DFT results

Q: What does GGA-PBEsol give for Co2Ni5Pt2 in C2/m?
A: The density of states within about 0.4 eV of the Fermi energy is 1.300 states/eV per atom, the spin polarization near the Fermi level is -59.30 %, the VRH shear modulus G is 109.0 GPa, the E_Hill is 284.1 GPa, the max. atomic spin moment ms is 1.832 μ_B and the Poisson's ratio (Voigt–Reuss–Hill average) is 0.303.

Task: estimate the r²SCAN+rVV10 result for LaNi9In2 in P4/mbm.
Answer: density of states within about 0.4 eV of the Fermi energy 0.924 states/eV per atom, spin polarization near the Fermi level -45.36 % and max. atomic spin moment ms 0.491 μ_B

Task: estimate the r²SCAN+SOC result for a neutral C interstitial defect in Bi3Mg4 in I-43d (28-atom simulation cell).
Answer: density of states within about 0.4 eV of the Fermi energy 0.243 states/eV per atom

Q: What does HSE give for an Ag substitutional on Pd in Au3MgPd3 in P63/m (1 in every 12 substituted)?
A: The density of states within about 0.4 eV of the Fermi energy is 0.247 states/eV per atom.

Q: What does HSE give for Ni substituting for Si in FeSi2 in P4/mmm (1 in 16)?
A: The density of states within about 0.4 eV of the Fermi energy is 0.177 states/eV per atom.

Task: estimate the HISS result for a S substitutional on O in Al2Ca6O in C2/m (1 in every 4 substituted).
Answer: density of states within about 0.4 eV of the Fermi energy 0.525 states/eV per atom

Task: estimate the DFT-LDA result for Mo3Ru in Pm-3n.
Answer: density of states within about 0.4 eV of the Fermi energy 1.102 states/eV per atom

Task: estimate the TM result for Cd substituting for Zn in Nb4ZnSnC2 in P-6m2 (1 in 4).
Answer: density of states within about 0.4 eV of the Fermi energy 0.490 states/eV per atom